DFT results

Within DFT-PBEsol, the (11-20) surface of CsLaTe2 (space group R3m) (7.0 Å film) is found to have an ionization energy of 4.01 eV. Within DFT-r2SCAN, a nanosheet of lead iodide (space group P3m1, No. 156) (1 ML) is found to have an ionization energy of 6.61 eV. Within HISS, a film, in (100) orientation, of lead cadmium telluride (Pb₄CdTe₅) (approximately 8 Å thick, {322} in cubic notation) is found to have an ionization energy of 5.00 eV. The (010) surface of Ag2SnTiS4 (space group Pmn21) (13.1 Å film) was studied in DFT-HSE06, where its ionization energy equals 5.98 eV. Within r2SCAN+D4, Cd₂MgSSe₂(100) surface (space group Cmc2₁, No. 36) (t_film = 6.3 Å) is found to have an ionization energy of 6.40 eV. Within r2SCAN+D3(BJ), a sheet of BiSbSeTe2 (space group R-3m) (1 layer) (remark: doubtful) is found to have an ionization energy of 5.29 eV. Within HSE12s, orthorhombic beryllium silicon nitride(010) surface (space group Pna2₁, No. 33) (t_film = 14.4 Å) is found to have an ionization energy of 7.32 eV. A nanosheet of PtOF₂ (space group Pca2₁, No. 29) (1 ML) was studied in HSE06+D3, where its ionization energy equals 10.51 eV. RbO₂F₂(010) surface (space group C2/m, No. 12) (t_film = 8.8 Å) was studied in DFT-r2SCAN, where its ionization energy equals 6.37 eV. A nanosheet of tin(II) bromide (space group P3̄m1, No. 164) (layer count 2) was studied in MS-PBEl, where its ionization energy equals 6.36 eV. Rb₂AsOF₅(100) surface (space group I4mm, No. 107) (t_film = 8.9 Å) was studied in DFT-HSE06, where its ionization energy equals 7.34 eV. Within DFT-r2SCAN, the (001) surface of BaSiO3 (space group P212121) (6.2 Å film) is found to have an ionization energy of 5.17 eV. Within optB88-vdW, a film, in (001) orientation, of sodium antimony disulfide (ca. 11 Å thick) is found to have an ionization energy of 4.71 eV. SnAg₂Se₂Te(010) surface (space group Cmc2₁, No. 36) (t_film = 3.8 Å) was studied in DFT-HSE06, where its ionization energy equals 5.62 eV. Within HSE06@PBE, the (010) surface of LiC2HO2 (space group P-1) (9.4 Å film) is found to have an ionization energy of 7.25 eV. Experimentally, ZnO (P63mc) has an ionisation energy of 7.7 eV (hole-blocking layer, quoted as HOMO level). The (110) surface of rock-salt ZnO (space group Fm-3m) (9.1 Å film) was studied in DFT-r2SCAN, where its ionization energy equals 5.28 eV. Within r2SCAN+rVV10, a nanosheet of ordered WSe₀.₅Te₁.₅ (space group Cm, No. 8) (layer count 2) (remark: doubtful) is found to have an ionization energy of 4.56 eV. Within r2SCAN+D3(BJ), a nanosheet of VSCl (space group C2/m, No. 12) (1 ML) is found to have an ionization energy of 5.91 eV. Within DFT-r2SCAN, a (010)-oriented surface of scandium indium aluminum nitride (Sc₂InAl₂N₅) (space group Imm2, No. 44) (t_film = 6.6 Å) is found to have an ionization energy of 4.23 eV. Within r2SCAN+rVV10, LiPoO₂Br(010) surface (space group P2₁/m, No. 11) (t_film = 6.1 Å) is found to have an ionization energy of 6.27 eV. A (100)-oriented surface of strontium titanium nitride (SrTiN₂) (space group P4/nmm, No. 129) (t_film = 5.8 Å) was studied in HSE12+SOC, where its ionization energy equals 4.06 eV. Within HSE06+D3, a sheet of MoSeTe (space group Pnnm) (1 layer) is found to have an ionization energy of 5.35 eV. intermetallic KLi₂AcBi₂(112̄0) surface (space group P3̄m1, No. 164) (t_film = 9.8 Å) was studied in DFT-HSE06, where its ionization energy equals 3.63 eV. Within HSE03, a (112̄0)-oriented surface of beryllium cadmium zinc sulfide (BeCd₂ZnS₄) (space group R3m, No. 160) (t_film = 9.6 Å) is found to have an ionization energy of 6.44 eV. cobalt phosphoselenide(010) surface (space group Pca2₁, No. 29) (t_film = 11.1 Å) was studied in DFT-PBEsol, where its ionization energy equals 5.26 eV. The (10-10) surface of Ba2Pd6SiAs (space group R-3m) (7.7 Å film) was studied in DFT-PBEsol, where its ionization energy equals 3.68 eV. Within optB88-vdW, a (001)-oriented surface of strontium tin sulfide (Sr₂SnS₃) (space group C2/c, No. 15) (t_film = 11.9 Å) is found to have an ionization energy of 3.92 eV. cesium copper tribromide(100) surface (space group I4/mmm, No. 139) (t_film = 7.3 Å) was studied in DFT-PBEsol, where its ionization energy equals 6.22 eV. Within DFT-HSE06, the (11-20) surface of KHS (space group R3m) (7.4 Å film) is found to have an ionization energy of 5.43 eV. A sheet of Hf2Zr2S7Se (space group Cm) (1 layer) was studied in rev-vdW-DF2, where its ionization energy equals 6.30 eV. A (112̄0)-oriented surface of indium gallium aluminum phosphide (InGaAl₃P₅) (space group R3m, No. 160) (t_film = 3.9 Å) was studied in LAK, where its ionization energy equals 6.20 eV. A (010)-oriented surface of scandium cobalt phosphide (ScCoP) (space group Pnma, No. 62) (t_film = 3.7 Å) was studied in DFT-PBEsol, where its ionization energy equals 3.48 eV.